## AgCl(11-20) surface (R3m), 8.4 Å film
TASK results
ionization potential: 6.76 eV
measured: AgCl (Fm-3m): ionisation energy 7.55 eV (UPS)

## KCN5O2 (Cc)
HSE06 hybrid DFT results
theoretical band gap: 4.33 eV

## AgAuCu4Ga2Te8 (Imm2)
r2SCAN meta-GGA results
volume: 27.4 Å³/atom

## ScNi5 (Cmmm)
PBEsol+DMFT results
largest lasting magnetic moment of any d shell in the paramagnetic regime: 0.173 μ_B
max. d-shell μ_inst: 1.028 μ_B
quasi-particle mass in units of the bare band mass: 1.733

## Rb2CaZn2S4 (C2/m)
GW (G0W0 from HSE06) results
theoretical maximum gap around the Fermi energy: 4.248 eV
theoretical energy separation between the highest filled and lowest empty states: 4.248 eV

## imiterite (Ag2HgS2) (P21/c)
HSE12s results
theoretical minimum direct band gap: 1.577 eV

## MgSO4(100) surface (I41/amd), 9.9 Å film
DFT (PBEsol) results
ionization potential: 7.83 eV

## MgZnO2 (Pmma)
DFT-LDA results
remark: doubtful: it includes the strain energy of another functional's geometry
ΔHf: -2.37 eV/atom

## SrCa2WN4 (Pmn21), neutral V_W, 32-atom cell
HSE06 hybrid DFT results
theoretical maximum gap around the Fermi energy: 2.192 eV
theoretical energy separation between the highest filled and lowest empty states: 2.192 eV

## orthorhombic perovskite ScVO3(001) surface, 10.0 Å film
MACE-MPA-0 (machine-learned potential) results
surface energy: 1.51 J/m^2

## KBiSTe (R3m)
DSH results
theoretical maximum gap around the Fermi energy: 2.144 eV
theoretical energy separation between the highest filled and lowest empty states: 2.144 eV

## SnMoTe4 (P-6m2), neutral Sn_Te (next to 3 Sn), 24-atom cell, from the pure elements
PET-MAD-S 1.6 (machine-learned potential) results
remark: doubtful: it includes the strain energy of another functional's geometry
energy of formation: -0.10 eV

## Ta2W3S10 (Cm)
HSE06+D3(BJ) results
density of states within about 0.4 eV of the Fermi energy: 0.225 states/eV per atom

## SrCaF2 (R-3m), O_F, 12.5% O
OFR2 results
remark: doubtful: the average over energy may be far from the value at the Fermi level itself, and can even change the other way
density of states within about 0.4 eV of the Fermi energy: 0.279 states/eV per atom

## TiCo3, film, in (0001) orientation,, about 8 Å thick, with Ta for the outermost Ti
PBEsol+DMFT results
largest lasting magnetic moment of any d shell in the paramagnetic regime: 0.537 μ_B
max. d-shell μ_inst: 1.617 μ_B
quasi-particle mass in units of the bare band mass: 1.719

## Hf3TaFe4 (P4/mmm), (110) surface, 10.9 Å film
r2SCAN meta-GGA results
nearest-neighbor distance averaged over all atoms: 2.644 Å
height difference between the highest and lowest nuclei in the film: 8.979 Å
smallest interatomic separation: 2.550 Å

## Ru3Ir (P-6m2)
HSE06 hybrid DFT results
remark: doubtful: it includes the strain energy of another functional's geometry
ΔHf: -0.02 eV/atom

## Rh2AgZn3(101) surface (P4/mmm), 11.5 Å film
r2SCAN+SOC results
density of states within about 0.2 eV of the Fermi energy: 0.345 states/eV per atom

## Ba2Y2Ge2O (I4/mmm), N substituting for O, 1 in 5
r2SCAN meta-GGA results
length of lattice vector a: 4.717 Å
cell length c: 17.42 Å
doped-site bond distance d_avg, averaged over the 4 nearest neighbours: 2.328 Å
relative variation of the volume per atom: 0.330 %

## Mg4Pd2GaAl (P-6m2), (11-20) surface, 10.9 Å film
DFT-LDA results
density of states within about 0.2 eV of the Fermi energy: 0.512 states/eV per atom

## Li2ZnSiS4(100) surface (I-4), 11.1 Å film
HSE06 hybrid DFT results
EA: 3.03 eV

## AuCu2GaTe4 (I-42m)
r2SCAN+SOC results
density of states within about 0.4 eV of the Fermi energy: 0.514 states/eV per atom

## VW2Si6(001) surface (C222), 6.4 Å film
optB88-vdW results
work function φ: 4.58 eV

## Hf2TeSe7 (Pm)
DFT-LDA results
density of states within about 0.4 eV of the Fermi energy: 0.186 states/eV per atom

## W2Mo3S4Se6 (Cm), sheet, 2 layers
rVV10 results
energy of cleavage: 0.48 J/m^2

## Heusler TiPd2Sn (Fm-3m), Ag_Pd, 1 in 16
HSE06 hybrid DFT results
remark: doubtful: it includes the strain energy of another functional's geometry
energy of substitution: 1.64 eV

## Ag4GaSn (C2/m), neutral Ga vacancy, 24-atom cell
HSE06 hybrid DFT results
density of states within about 0.4 eV of the Fermi energy: 0.264 states/eV per atom

## MgCd5S6 (P3m1), Te substituting for S (site 2 of 6), 1 in 18
HSE06 hybrid DFT results
energy of substitution: 0.68 eV

## La3Ag2Zn (P4/mmm), (101) surface, 10.6 Å film
r2SCAN+SOC results
work function φ: 2.96 eV

## Ca4AlSn3 (I4/mcm)
r2SCAN meta-GGA results
ΔHf: -0.66 eV/atom

## PtPdGe (P4/nmm)
r2SCAN meta-GGA results
length of lattice vector a: 3.808 Å
cell length c: 6.410 Å
ρ: 13.37 g/cc
nearest-neighbor distance averaged over all atoms: 2.441 Å
mean separation ⟨d⟩ between palladium and its 12 closest neighbors: 2.749 Å

## TiCuGa (P-62m)
r2SCAN meta-GGA results
density of states within about 0.4 eV of the Fermi energy: 0.552 states/eV per atom